Crystal  Case  Theory  Remark  Quadrupole coupling C_Q of ⁶⁷Zn [MHz]
a-InGaZnO₄ at a low density of 4.75 g/cm³  Zn atom (bonded to 4 O; 2.46 Å from the defect) at interstitial H (charge -1; as a hydroxyl; nearest metals Zn at 2.4 Å, Zn at 2.4 Å, Zn at 2.5 Å, Zn at 2.5 Å and Ga at 2.6 Å)  HSE06 on r²SCAN geometries  such values missed their lab check; a learned potential made the glass; it may ionize in a larger cell; metals trap two of the electrons, and in HSE06 such forms are almost never as stable as charge +1  -25.9